Relaxed structures from a DFT study of these cases:
- a 2-atom Zn cluster on Ag(111)
- a single Zn adatom on Ag(111)
- a 3-atom Zn cluster on Ag(111)
- a 4-atom Zn cluster on Ag(111)
- a 5-atom Zn cluster on Ag(111)
- a 6-atom Zn cluster on Ag(111)

They can include metastable forms and reference structures, such as a clean host or a free molecule. Learned potentials proposed many of the starting structures, and made any amorphous part.

A slab (Ag64Zn5), relaxed in r2SCAN+rVV10 with the first 32 atoms held:
69
Lattice="11.5315 0 0 5.7657 9.9866 0 0 0 25.6" pbc="T T F"
Ag 1.441 0.832 2
Ag 4.324 0.832 2
Ag 7.207 0.832 2
Ag 10.09 0.832 2
Ag 2.883 3.329 2
Ag 5.766 3.329 2
Ag 8.649 3.329 2
Ag 11.532 3.329 2
Ag 4.324 5.826 2
Ag 7.207 5.826 2
Ag 10.09 5.826 2
Ag 12.973 5.826 2
Ag 5.766 8.322 2
Ag 8.649 8.322 2
Ag 11.532 8.322 2
Ag 14.414 8.322 2
Ag 2.883 1.664 4.354
Ag 5.766 1.664 4.354
Ag 8.649 1.664 4.354
Ag 11.532 1.664 4.354
Ag 4.324 4.161 4.354
Ag 7.207 4.161 4.354
Ag 10.09 4.161 4.354
Ag 12.973 4.161 4.354
Ag 5.766 6.658 4.354
Ag 8.649 6.658 4.354
Ag 11.532 6.658 4.354
Ag 14.414 6.658 4.354
Ag 7.207 9.154 4.354
Ag 10.09 9.154 4.354
Ag 12.973 9.154 4.354
Ag 15.856 9.154 4.354
Ag 2.886 0.022 6.642
Ag 7.18 7.474 6.641
Ag 10.124 7.474 6.641
Ag 8.652 0.016 6.725
Ag 4.335 2.508 6.672
Ag 7.215 2.481 6.701
Ag 10.091 2.481 6.701
Ag 12.969 2.508 6.672
Ag 2.886 5 6.674
Ag 5.782 4.99 6.697
Ag 8.652 5.012 6.722
Ag 11.523 4.99 6.697
Ag 12.992 7.492 6.67
Ag 15.844 7.492 6.67
Ag 5.772 9.985 6.701
Ag 11.533 9.985 6.701
Ag 8.652 8.301 8.82
Ag 1.478 0.911 9.007
Ag 4.299 0.911 9.006
Ag 5.784 3.334 9.04
Ag 8.655 3.315 9.028
Ag 11.525 3.335 9.042
Ag 2.889 3.367 9.023
Ag 4.321 5.806 9.028
Ag 12.988 5.807 9.029
Ag 5.706 8.256 9.013
Ag 11.602 8.257 9.014
Ag 14.42 8.32 9.05
Ag 7.201 0.823 9.128
Ag 10.109 0.823 9.126
Ag 7.2 5.81 9.111
Ag 10.11 5.811 9.11
Zn 7.327 7.671 11.073
Zn 9.977 7.67 11.072
Zn 6.026 9.896 11.067
Zn 11.281 9.896 11.067
Zn 8.654 9.968 11.167

A slab (Ag64Zn5), relaxed in r2SCAN+rVV10 with the first 32 atoms held:
69
Lattice="11.5315 0 0 5.7657 9.9866 0 0 0 25.6" pbc="T T F"
Ag 1.441 0.832 2
Ag 4.324 0.832 2
Ag 7.207 0.832 2
Ag 10.09 0.832 2
Ag 2.883 3.329 2
Ag 5.766 3.329 2
Ag 8.649 3.329 2
Ag 11.532 3.329 2
Ag 4.324 5.826 2
Ag 7.207 5.826 2
Ag 10.09 5.826 2
Ag 12.973 5.826 2
Ag 5.766 8.322 2
Ag 8.649 8.322 2
Ag 11.532 8.322 2
Ag 14.414 8.322 2
Ag 2.883 1.664 4.354
Ag 5.766 1.664 4.354
Ag 8.649 1.664 4.354
Ag 11.532 1.664 4.354
Ag 4.324 4.161 4.354
Ag 7.207 4.161 4.354
Ag 10.09 4.161 4.354
Ag 12.973 4.161 4.354
Ag 5.766 6.658 4.354
Ag 8.649 6.658 4.354
Ag 11.532 6.658 4.354
Ag 14.414 6.658 4.354
Ag 7.207 9.154 4.354
Ag 10.09 9.154 4.354
Ag 12.973 9.154 4.354
Ag 15.856 9.154 4.354
Ag 0.008 0.014 6.7
Ag 2.883 0.003 6.696
Ag 5.762 0.001 6.69
Ag 8.653 0.004 6.686
Ag 1.457 2.493 6.658
Ag 4.332 2.499 6.676
Ag 7.21 2.51 6.69
Ag 10.075 2.494 6.662
Ag 2.9 4.993 6.659
Ag 5.769 5.003 6.694
Ag 8.651 4.996 6.681
Ag 11.53 5.002 6.652
Ag 4.323 7.487 6.701
Ag 7.209 7.497 6.692
Ag 10.095 7.497 6.682
Ag 12.973 7.513 6.664
Ag 11.523 3.312 8.926
Ag 12.992 5.855 8.932
Ag 4.336 0.836 9.039
Ag 7.211 0.841 9.016
Ag 10.09 0.833 9.041
Ag 2.925 3.314 9.02
Ag 5.778 3.335 9.037
Ag 7.206 5.834 9.034
Ag 10.056 5.855 9.019
Ag 5.773 8.33 9.021
Ag 8.651 8.336 9.039
Ag 14.423 8.338 9.041
Ag 1.457 0.824 9.082
Ag 8.634 3.332 9.07
Ag 4.35 5.834 9.082
Ag 11.532 8.351 9.072
Zn 10.183 4.139 11.05
Zn 12.899 2.58 11.057
Zn 14.327 5.024 11.058
Zn 11.593 6.609 11.051
Zn 12.247 4.6 12.361

A slab (Ag64Zn5), relaxed in RPBE with the first 32 atoms held:
69
Lattice="11.9102 0 0 5.9551 10.3145 0 0 0 26.4407" pbc="T T F"
Ag 1.488 0.859 2.066
Ag 4.466 0.859 2.066
Ag 7.444 0.859 2.066
Ag 10.421 0.859 2.066
Ag 2.978 3.438 2.066
Ag 5.955 3.438 2.066
Ag 8.933 3.438 2.066
Ag 11.911 3.438 2.066
Ag 4.466 6.017 2.066
Ag 7.444 6.017 2.066
Ag 10.421 6.017 2.066
Ag 13.399 6.017 2.066
Ag 5.955 8.595 2.066
Ag 8.933 8.595 2.066
Ag 11.911 8.595 2.066
Ag 14.887 8.595 2.066
Ag 2.978 1.719 4.497
Ag 5.955 1.719 4.497
Ag 8.933 1.719 4.497
Ag 11.911 1.719 4.497
Ag 4.466 4.298 4.497
Ag 7.444 4.298 4.497
Ag 10.421 4.298 4.497
Ag 13.399 4.298 4.497
Ag 5.955 6.877 4.497
Ag 8.933 6.877 4.497
Ag 11.911 6.877 4.497
Ag 14.887 6.877 4.497
Ag 7.444 9.455 4.497
Ag 10.421 9.455 4.497
Ag 13.399 9.455 4.497
Ag 16.377 9.455 4.497
Ag 0.007 0.003 6.902
Ag 5.96 0.003 6.91
Ag 8.931 0.015 6.891
Ag 1.489 2.571 6.902
Ag 4.472 2.581 6.91
Ag 7.417 2.563 6.862
Ag 10.443 2.565 6.879
Ag 2.982 5.149 6.887
Ag 5.967 5.149 6.891
Ag 8.932 5.183 6.879
Ag 11.913 5.159 6.87
Ag 4.474 7.74 6.897
Ag 7.45 7.741 6.902
Ag 10.415 7.739 6.902
Ag 13.394 7.744 6.887
Ag 8.914 10.303 6.945
Ag 8.911 3.425 9.151
Ag 10.409 0.791 9.32
Ag 4.463 0.857 9.312
Ag 2.994 3.439 9.315
Ag 11.956 3.5 9.31
Ag 4.453 6.018 9.3
Ag 7.378 6.04 9.321
Ag 10.498 6.025 9.31
Ag 13.431 6.035 9.293
Ag 5.956 8.596 9.322
Ag 11.919 8.609 9.315
Ag 14.883 8.583 9.3
Ag 7.45 0.846 9.385
Ag 1.473 0.871 9.418
Ag 5.947 3.45 9.385
Ag 8.935 8.575 9.418
Zn 9.037 1.891 11.491
Zn 11.737 1.892 11.487
Zn 7.645 4.302 11.491
Zn 8.997 6.639 11.487
Zn 10.439 4.307 11.58

A slab (Ag64Zn5), relaxed in PBEsol with the first 32 atoms held:
69
Lattice="11.467 0 0 5.7335 9.9307 0 0 0 25.4569" pbc="T T F"
Ag 1.433 0.827 1.989
Ag 4.3 0.827 1.989
Ag 7.167 0.827 1.989
Ag 10.034 0.827 1.989
Ag 2.867 3.31 1.989
Ag 5.734 3.31 1.989
Ag 8.601 3.31 1.989
Ag 11.467 3.31 1.989
Ag 4.3 5.793 1.989
Ag 7.167 5.793 1.989
Ag 10.034 5.793 1.989
Ag 12.901 5.793 1.989
Ag 5.734 8.275 1.989
Ag 8.601 8.275 1.989
Ag 11.467 8.275 1.989
Ag 14.333 8.275 1.989
Ag 2.867 1.655 4.33
Ag 5.734 1.655 4.33
Ag 8.601 1.655 4.33
Ag 11.467 1.655 4.33
Ag 4.3 4.138 4.33
Ag 7.167 4.138 4.33
Ag 10.034 4.138 4.33
Ag 12.901 4.138 4.33
Ag 5.734 6.621 4.33
Ag 8.601 6.621 4.33
Ag 11.467 6.621 4.33
Ag 14.333 6.621 4.33
Ag 7.167 9.103 4.33
Ag 10.034 9.103 4.33
Ag 12.9 9.103 4.33
Ag 15.767 9.103 4.33
Ag 8.595 0.009 6.639
Ag 1.44 2.473 6.646
Ag 7.136 2.465 6.604
Ag 10.062 2.466 6.617
Ag 2.872 4.957 6.643
Ag 5.739 4.956 6.639
Ag 8.599 4.998 6.617
Ag 11.477 4.971 6.612
Ag 7.17 7.457 6.649
Ag 10.028 7.458 6.646
Ag 12.896 7.456 6.643
Ag 5.743 9.928 6.649
Ag 5.734 0.001 6.659
Ag 4.302 2.482 6.659
Ag 4.307 7.452 6.655
Ag 8.585 9.922 6.683
Ag 8.588 3.303 8.779
Ag 11.522 3.371 8.948
Ag 10.114 5.81 8.948
Ag 10.021 0.75 8.961
Ag 4.295 0.824 8.971
Ag 7.162 0.815 9.032
Ag 2.881 3.307 8.979
Ag 5.72 3.312 9.032
Ag 4.287 5.792 8.965
Ag 7.094 5.821 8.961
Ag 12.935 5.813 8.96
Ag 5.737 8.277 8.991
Ag 11.472 8.29 8.979
Ag 14.326 8.264 8.965
Ag 1.428 0.835 9.059
Ag 8.604 8.266 9.059
Zn 8.695 1.831 10.999
Zn 11.29 1.816 11
Zn 7.367 4.131 10.999
Zn 8.651 6.386 11
Zn 10.028 4.134 11.083

A slab (Ag64Zn5), relaxed in RPBE with the first 32 atoms held:
69
Lattice="11.9102 0 0 5.9551 10.3145 0 0 0 26.4407" pbc="T T F"
Ag 1.488 0.859 2.066
Ag 4.466 0.859 2.066
Ag 7.444 0.859 2.066
Ag 10.421 0.859 2.066
Ag 2.978 3.438 2.066
Ag 5.955 3.438 2.066
Ag 8.933 3.438 2.066
Ag 11.911 3.438 2.066
Ag 4.466 6.017 2.066
Ag 7.444 6.017 2.066
Ag 10.421 6.017 2.066
Ag 13.399 6.017 2.066
Ag 5.955 8.595 2.066
Ag 8.933 8.595 2.066
Ag 11.911 8.595 2.066
Ag 14.887 8.595 2.066
Ag 2.978 1.719 4.497
Ag 5.955 1.719 4.497
Ag 8.933 1.719 4.497
Ag 11.911 1.719 4.497
Ag 4.466 4.298 4.497
Ag 7.444 4.298 4.497
Ag 10.421 4.298 4.497
Ag 13.399 4.298 4.497
Ag 5.955 6.877 4.497
Ag 8.933 6.877 4.497
Ag 11.911 6.877 4.497
Ag 14.887 6.877 4.497
Ag 7.444 9.455 4.497
Ag 10.421 9.455 4.497
Ag 13.399 9.455 4.497
Ag 16.377 9.455 4.497
Ag 0.005 0.01 6.909
Ag 2.968 0.001 6.903
Ag 8.932 -0.001 6.888
Ag 1.497 2.572 6.872
Ag 4.463 2.58 6.888
Ag 7.445 2.59 6.901
Ag 10.405 2.575 6.877
Ag 2.986 5.152 6.872
Ag 5.949 5.164 6.902
Ag 8.933 5.156 6.893
Ag 11.905 5.16 6.87
Ag 4.459 7.725 6.909
Ag 7.438 7.738 6.893
Ag 10.422 7.735 6.893
Ag 13.393 7.751 6.877
Ag 11.901 10.308 6.9
Ag 11.896 3.418 9.228
Ag 13.409 6.039 9.231
Ag 4.47 0.855 9.311
Ag 7.44 0.862 9.294
Ag 10.411 0.853 9.313
Ag 3.007 3.42 9.32
Ag 5.96 3.437 9.312
Ag 7.431 6.019 9.31
Ag 10.384 6.038 9.323
Ag 5.953 8.596 9.299
Ag 8.924 8.604 9.31
Ag 14.888 8.607 9.313
Ag 1.495 0.848 9.378
Ag 8.913 3.437 9.37
Ag 4.479 6.016 9.376
Ag 11.901 8.612 9.369
Zn 10.495 4.262 11.449
Zn 11.968 6.837 11.45
Zn 13.319 2.639 11.454
Zn 14.805 5.192 11.454
Zn 12.644 4.742 12.841

A slab (Ag64Zn5), relaxed in PBEsol with the first 32 atoms held:
69
Lattice="11.467 0 0 5.7335 9.9307 0 0 0 25.4569" pbc="T T F"
Ag 1.433 0.827 1.989
Ag 4.3 0.827 1.989
Ag 7.167 0.827 1.989
Ag 10.034 0.827 1.989
Ag 2.867 3.31 1.989
Ag 5.734 3.31 1.989
Ag 8.601 3.31 1.989
Ag 11.467 3.31 1.989
Ag 4.3 5.793 1.989
Ag 7.167 5.793 1.989
Ag 10.034 5.793 1.989
Ag 12.901 5.793 1.989
Ag 5.734 8.275 1.989
Ag 8.601 8.275 1.989
Ag 11.467 8.275 1.989
Ag 14.333 8.275 1.989
Ag 2.867 1.655 4.33
Ag 5.734 1.655 4.33
Ag 8.601 1.655 4.33
Ag 11.467 1.655 4.33
Ag 4.3 4.138 4.33
Ag 7.167 4.138 4.33
Ag 10.034 4.138 4.33
Ag 12.901 4.138 4.33
Ag 5.734 6.621 4.33
Ag 8.601 6.621 4.33
Ag 11.467 6.621 4.33
Ag 14.333 6.621 4.33
Ag 7.167 9.103 4.33
Ag 10.034 9.103 4.33
Ag 12.9 9.103 4.33
Ag 15.767 9.103 4.33
Ag 8.598 0.002 6.645
Ag 1.442 2.477 6.619
Ag 4.302 2.482 6.636
Ag 7.164 2.493 6.649
Ag 10.013 2.478 6.623
Ag 2.876 4.962 6.619
Ag 8.597 4.966 6.642
Ag 11.46 4.97 6.615
Ag 10.032 7.451 6.642
Ag 12.895 7.468 6.624
Ag 11.458 9.929 6.649
Ag 2.86 0 6.653
Ag 11.468 0.011 6.66
Ag 5.73 4.971 6.653
Ag 15.758 7.442 6.66
Ag 7.161 7.452 6.651
Ag 11.449 3.291 8.877
Ag 12.909 5.82 8.881
Ag 1.438 0.814 9.021
Ag 4.3 0.827 8.975
Ag 7.16 0.832 8.955
Ag 10.023 0.825 8.98
Ag 2.897 3.293 8.966
Ag 5.734 3.312 8.975
Ag 8.573 3.309 9.013
Ag 4.316 5.798 9.019
Ag 7.154 5.797 8.976
Ag 9.99 5.818 8.968
Ag 5.729 8.28 8.962
Ag 8.591 8.286 8.975
Ag 11.455 8.302 9.011
Ag 14.332 8.288 8.979
Zn 12.818 2.553 10.994
Zn 10.11 4.11 10.988
Zn 14.242 4.998 10.994
Zn 11.521 6.576 10.988
Zn 12.169 4.569 12.313

A slab (Ag64Zn6), relaxed in r2SCAN+rVV10 with the first 32 atoms held:
70
Lattice="11.5315 0 0 5.7657 9.9866 0 0 0 25.6" pbc="T T F"
Ag 1.441 0.832 2
Ag 4.324 0.832 2
Ag 7.207 0.832 2
Ag 10.09 0.832 2
Ag 2.883 3.329 2
Ag 5.766 3.329 2
Ag 8.649 3.329 2
Ag 11.532 3.329 2
Ag 4.324 5.826 2
Ag 7.207 5.826 2
Ag 10.09 5.826 2
Ag 12.973 5.826 2
Ag 5.766 8.322 2
Ag 8.649 8.322 2
Ag 11.532 8.322 2
Ag 14.414 8.322 2
Ag 2.883 1.664 4.354
Ag 5.766 1.664 4.354
Ag 8.649 1.664 4.354
Ag 11.532 1.664 4.354
Ag 4.324 4.161 4.354
Ag 7.207 4.161 4.354
Ag 10.09 4.161 4.354
Ag 12.973 4.161 4.354
Ag 5.766 6.658 4.354
Ag 8.649 6.658 4.354
Ag 11.532 6.658 4.354
Ag 14.414 6.658 4.354
Ag 7.207 9.154 4.354
Ag 10.09 9.154 4.354
Ag 12.973 9.154 4.354
Ag 15.856 9.154 4.354
Ag 8.647 0.034 6.648
Ag 4.353 7.471 6.649
Ag 12.941 7.471 6.648
Ag 4.334 2.502 6.685
Ag 7.213 2.509 6.69
Ag 10.082 2.51 6.689
Ag 12.961 2.502 6.685
Ag 5.78 4.991 6.69
Ag 11.514 4.991 6.688
Ag 14.413 4.995 6.657
Ag 7.215 7.476 6.69
Ag 10.079 7.475 6.689
Ag 8.648 9.972 6.685
Ag 11.533 9.984 6.657
Ag 17.294 9.984 6.658
Ag 8.646 4.992 6.769
Ag 14.411 8.32 8.825
Ag 1.466 0.846 9.021
Ag 4.294 0.846 9.021
Ag 7.125 0.847 9.005
Ag 10.167 0.847 9.004
Ag 2.88 3.295 9.021
Ag 11.523 3.33 9.049
Ag 4.295 5.746 9.005
Ag 12.994 5.746 9.002
Ag 8.646 8.313 9.05
Ag 5.817 8.38 9.004
Ag 11.473 8.38 9.002
Ag 5.768 3.33 9.05
Ag 8.646 3.311 9.143
Ag 7.19 5.831 9.143
Ag 10.1 5.831 9.141
Zn 8.647 1.325 11.059
Zn 5.47 6.826 11.06
Zn 11.815 6.821 11.057
Zn 14.407 6.778 11.12
Zn 13.073 9.087 11.12
Zn 15.746 9.091 11.123

A slab (Ag64Zn6), relaxed in r2SCAN+rVV10 with the first 32 atoms held:
70
Lattice="11.5315 0 0 5.7657 9.9866 0 0 0 25.6" pbc="T T F"
Ag 1.441 0.832 2
Ag 4.324 0.832 2
Ag 7.207 0.832 2
Ag 10.09 0.832 2
Ag 2.883 3.329 2
Ag 5.766 3.329 2
Ag 8.649 3.329 2
Ag 11.532 3.329 2
Ag 4.324 5.826 2
Ag 7.207 5.826 2
Ag 10.09 5.826 2
Ag 12.973 5.826 2
Ag 5.766 8.322 2
Ag 8.649 8.322 2
Ag 11.532 8.322 2
Ag 14.414 8.322 2
Ag 2.883 1.664 4.354
Ag 5.766 1.664 4.354
Ag 8.649 1.664 4.354
Ag 11.532 1.664 4.354
Ag 4.324 4.161 4.354
Ag 7.207 4.161 4.354
Ag 10.09 4.161 4.354
Ag 12.973 4.161 4.354
Ag 5.766 6.658 4.354
Ag 8.649 6.658 4.354
Ag 11.532 6.658 4.354
Ag 14.414 6.658 4.354
Ag 7.207 9.154 4.354
Ag 10.09 9.154 4.354
Ag 12.973 9.154 4.354
Ag 15.856 9.154 4.354
Ag 4.303 2.484 6.644
Ag 7.235 2.484 6.644
Ag 5.769 5.024 6.644
Ag 0.003 0.002 6.67
Ag 5.769 0.008 6.708
Ag 10.107 2.505 6.674
Ag 12.962 2.506 6.674
Ag 2.891 4.992 6.708
Ag 8.647 4.992 6.708
Ag 11.535 5.014 6.73
Ag 7.223 7.5 6.674
Ag 10.11 7.482 6.73
Ag 12.96 7.483 6.732
Ag 15.846 7.5 6.675
Ag 8.651 9.973 6.674
Ag 14.418 9.973 6.675
Ag 5.77 3.331 8.831
Ag 1.417 0.818 9.021
Ag 4.244 0.817 9.016
Ag 7.297 0.818 9.019
Ag 10.125 0.819 9.022
Ag 2.83 3.267 9.016
Ag 8.711 3.267 9.016
Ag 4.357 5.91 9.019
Ag 7.185 5.91 9.017
Ag 5.771 8.359 9.022
Ag 11.537 3.337 9.058
Ag 10.086 5.823 9.143
Ag 12.991 5.822 9.144
Ag 8.659 8.322 9.058
Ag 11.538 8.339 9.144
Ag 14.416 8.323 9.06
Zn 5.768 0.348 11.073
Zn 4.435 2.561 11.142
Zn 7.104 2.563 11.141
Zn 3.185 4.821 11.073
Zn 8.359 4.826 11.071
Zn 5.772 4.87 11.141

A slab (Ag64Zn6), relaxed in r2SCAN+rVV10 with the first 32 atoms held:
70
Lattice="11.5315 0 0 5.7657 9.9866 0 0 0 25.6" pbc="T T F"
Ag 1.441 0.832 2
Ag 4.324 0.832 2
Ag 7.207 0.832 2
Ag 10.09 0.832 2
Ag 2.883 3.329 2
Ag 5.766 3.329 2
Ag 8.649 3.329 2
Ag 11.532 3.329 2
Ag 4.324 5.826 2
Ag 7.207 5.826 2
Ag 10.09 5.826 2
Ag 12.973 5.826 2
Ag 5.766 8.322 2
Ag 8.649 8.322 2
Ag 11.532 8.322 2
Ag 14.414 8.322 2
Ag 2.883 1.664 4.354
Ag 5.766 1.664 4.354
Ag 8.649 1.664 4.354
Ag 11.532 1.664 4.354
Ag 4.324 4.161 4.354
Ag 7.207 4.161 4.354
Ag 10.09 4.161 4.354
Ag 12.973 4.161 4.354
Ag 5.766 6.658 4.354
Ag 8.649 6.658 4.354
Ag 11.532 6.658 4.354
Ag 14.414 6.658 4.354
Ag 7.207 9.154 4.354
Ag 10.09 9.154 4.354
Ag 12.973 9.154 4.354
Ag 15.856 9.154 4.354
Ag 11.524 4.974 6.639
Ag 10.076 7.501 6.626
Ag 12.989 7.51 6.639
Ag 2.89 0.004 6.697
Ag 5.777 0.027 6.656
Ag 1.447 2.508 6.69
Ag 4.333 2.496 6.687
Ag 7.238 2.481 6.726
Ag 10.098 2.495 6.702
Ag 2.901 4.985 6.661
Ag 5.772 4.99 6.687
Ag 8.633 4.973 6.655
Ag 7.21 7.487 6.696
Ag 15.851 7.484 6.69
Ag 5.774 9.985 6.693
Ag 14.422 9.984 6.702
Ag 10.041 5.841 8.899
Ag 12.942 5.846 8.887
Ag 11.495 8.359 8.9
Ag 1.457 0.824 9.035
Ag 4.337 0.841 9.04
Ag 10.104 0.827 9.039
Ag 2.925 3.305 9.044
Ag 5.805 3.308 9.022
Ag 4.368 5.805 9.044
Ag 7.207 5.814 9.038
Ag 5.783 8.317 9.035
Ag 7.226 0.8 9.132
Ag 8.688 3.332 9.131
Ag 11.548 3.278 9.074
Ag 8.633 8.334 9.084
Ag 14.469 8.337 9.074
Zn 10.264 7.391 11.019
Zn 13.073 4.231 11.056
Zn 10.5 4.647 11.123
Zn 14.406 6.539 11.056
Zn 12.76 8.562 11.122
Zn 12.16 6.299 12.199

A slab (Ag64Zn6), relaxed in r2SCAN+rVV10 with the first 32 atoms held:
70
Lattice="11.5315 0 0 5.7657 9.9866 0 0 0 25.6" pbc="T T F"
Ag 1.441 0.832 2
Ag 4.324 0.832 2
Ag 7.207 0.832 2
Ag 10.09 0.832 2
Ag 2.883 3.329 2
Ag 5.766 3.329 2
Ag 8.649 3.329 2
Ag 11.532 3.329 2
Ag 4.324 5.826 2
Ag 7.207 5.826 2
Ag 10.09 5.826 2
Ag 12.973 5.826 2
Ag 5.766 8.322 2
Ag 8.649 8.322 2
Ag 11.532 8.322 2
Ag 14.414 8.322 2
Ag 2.883 1.664 4.354
Ag 5.766 1.664 4.354
Ag 8.649 1.664 4.354
Ag 11.532 1.664 4.354
Ag 4.324 4.161 4.354
Ag 7.207 4.161 4.354
Ag 10.09 4.161 4.354
Ag 12.973 4.161 4.354
Ag 5.766 6.658 4.354
Ag 8.649 6.658 4.354
Ag 11.532 6.658 4.354
Ag 14.414 6.658 4.354
Ag 7.207 9.154 4.354
Ag 10.09 9.154 4.354
Ag 12.973 9.154 4.354
Ag 15.856 9.154 4.354
Ag 11.547 4.987 6.613
Ag 2.88 -0.001 6.686
Ag 5.775 0.001 6.684
Ag 11.524 0.013 6.703
Ag 1.469 2.485 6.651
Ag 4.339 2.491 6.694
Ag 7.214 2.492 6.683
Ag 10.074 2.494 6.675
Ag 2.909 4.98 6.651
Ag 5.767 5.001 6.685
Ag 8.634 4.985 6.663
Ag 7.215 7.489 6.693
Ag 10.092 7.511 6.663
Ag 12.968 7.51 6.676
Ag 15.844 7.495 6.702
Ag 14.431 9.98 6.727
Ag 11.583 3.287 8.903
Ag 10.142 5.799 8.889
Ag 13.039 5.807 8.904
Ag 1.447 0.823 9.04
Ag 4.323 0.836 9.037
Ag 7.205 0.837 9.04
Ag 5.765 3.333 9.035
Ag 4.339 5.831 9.037
Ag 7.179 5.84 9.048
Ag 5.737 8.342 9.019
Ag 8.624 8.344 9.05
Ag 10.082 0.863 9.134
Ag 2.918 3.312 9.078
Ag 8.606 3.31 9.07
Ag 14.387 8.319 9.135
Ag 11.529 8.374 9.073
Zn 12.824 4.249 11.02
Zn 10.317 3.092 11.123
Zn 8.673 5.111 11.06
Zn 12.573 6.999 11.124
Zn 10.003 7.415 11.062
Zn 10.926 5.345 12.198

A slab (Ag64Zn6), relaxed in RPBE with the first 32 atoms held:
70
Lattice="11.9102 0 0 5.9551 10.3145 0 0 0 26.4407" pbc="T T F"
Ag 1.488 0.859 2.066
Ag 4.466 0.859 2.066
Ag 7.444 0.859 2.066
Ag 10.421 0.859 2.066
Ag 2.978 3.438 2.066
Ag 5.955 3.438 2.066
Ag 8.933 3.438 2.066
Ag 11.911 3.438 2.066
Ag 4.466 6.017 2.066
Ag 7.444 6.017 2.066
Ag 10.421 6.017 2.066
Ag 13.399 6.017 2.066
Ag 5.955 8.595 2.066
Ag 8.933 8.595 2.066
Ag 11.911 8.595 2.066
Ag 14.887 8.595 2.066
Ag 2.978 1.719 4.497
Ag 5.955 1.719 4.497
Ag 8.933 1.719 4.497
Ag 11.911 1.719 4.497
Ag 4.466 4.298 4.497
Ag 7.444 4.298 4.497
Ag 10.421 4.298 4.497
Ag 13.399 4.298 4.497
Ag 5.955 6.877 4.497
Ag 8.933 6.877 4.497
Ag 11.911 6.877 4.497
Ag 14.887 6.877 4.497
Ag 7.444 9.455 4.497
Ag 10.421 9.455 4.497
Ag 13.399 9.455 4.497
Ag 16.377 9.455 4.497
Ag 8.933 0.027 6.875
Ag 4.478 2.585 6.889
Ag 7.453 2.586 6.906
Ag 10.413 2.586 6.906
Ag 13.388 2.585 6.889
Ag 5.966 5.161 6.906
Ag 11.9 5.161 6.906
Ag 14.888 5.169 6.882
Ag 4.49 7.722 6.875
Ag 7.447 7.725 6.907
Ag 10.419 7.725 6.907
Ag 13.376 7.722 6.875
Ag 8.933 10.302 6.889
Ag 11.92 10.309 6.882
Ag 17.856 10.309 6.881
Ag 8.933 5.157 6.993
Ag 14.889 8.596 9.156
Ag 1.513 0.873 9.294
Ag 4.442 0.873 9.294
Ag 7.376 0.87 9.319
Ag 10.491 0.87 9.319
Ag 2.978 3.41 9.294
Ag 5.955 3.438 9.321
Ag 11.91 3.438 9.321
Ag 4.442 5.953 9.319
Ag 13.425 5.953 9.319
Ag 5.999 8.649 9.319
Ag 8.933 8.595 9.322
Ag 11.867 8.65 9.319
Ag 8.933 3.419 9.44
Ag 7.428 6.026 9.44
Ag 10.438 6.026 9.439
Zn 8.933 1.397 11.491
Zn 5.679 7.037 11.491
Zn 12.188 7.037 11.491
Zn 14.889 6.978 11.552
Zn 13.488 9.404 11.552
Zn 16.29 9.404 11.552

A slab (Ag64Zn6), relaxed in PBEsol with the first 32 atoms held:
70
Lattice="11.467 0 0 5.7335 9.9307 0 0 0 25.4569" pbc="T T F"
Ag 1.433 0.827 1.989
Ag 4.3 0.827 1.989
Ag 7.167 0.827 1.989
Ag 10.034 0.827 1.989
Ag 2.867 3.31 1.989
Ag 5.734 3.31 1.989
Ag 8.601 3.31 1.989
Ag 11.467 3.31 1.989
Ag 4.3 5.793 1.989
Ag 7.167 5.793 1.989
Ag 10.034 5.793 1.989
Ag 12.901 5.793 1.989
Ag 5.734 8.275 1.989
Ag 8.601 8.275 1.989
Ag 11.467 8.275 1.989
Ag 14.333 8.275 1.989
Ag 2.867 1.655 4.33
Ag 5.734 1.655 4.33
Ag 8.601 1.655 4.33
Ag 11.467 1.655 4.33
Ag 4.3 4.138 4.33
Ag 7.167 4.138 4.33
Ag 10.034 4.138 4.33
Ag 12.901 4.138 4.33
Ag 5.734 6.621 4.33
Ag 8.601 6.621 4.33
Ag 11.467 6.621 4.33
Ag 14.333 6.621 4.33
Ag 7.167 9.103 4.33
Ag 10.034 9.103 4.33
Ag 12.9 9.103 4.33
Ag 15.767 9.103 4.33
Ag 8.6 0.034 6.615
Ag 4.311 2.489 6.647
Ag 12.89 2.489 6.647
Ag 2.867 4.967 6.623
Ag 4.33 7.431 6.615
Ag 12.87 7.431 6.615
Ag 5.732 9.93 6.623
Ag 8.6 9.918 6.647
Ag 11.469 9.93 6.623
Ag 7.173 2.495 6.652
Ag 10.027 2.495 6.652
Ag 5.748 4.964 6.652
Ag 8.6 4.965 6.724
Ag 11.453 4.964 6.652
Ag 7.175 7.436 6.652
Ag 10.026 7.436 6.653
Ag 14.334 8.275 8.784
Ag 1.46 0.843 8.962
Ag 4.273 0.843 8.962
Ag 7.091 0.845 8.959
Ag 10.11 0.845 8.959
Ag 2.867 3.279 8.962
Ag 5.737 3.312 8.991
Ag 11.463 3.312 8.992
Ag 4.278 5.718 8.959
Ag 12.923 5.718 8.959
Ag 5.787 8.332 8.959
Ag 8.6 8.271 8.992
Ag 11.413 8.332 8.959
Ag 8.6 3.296 9.078
Ag 7.155 5.799 9.078
Ag 10.045 5.799 9.078
Zn 8.6 1.348 11.004
Zn 5.468 6.774 11.004
Zn 11.731 6.773 11.004
Zn 14.333 6.727 11.058
Zn 12.992 9.049 11.058
Zn 15.675 9.05 11.059
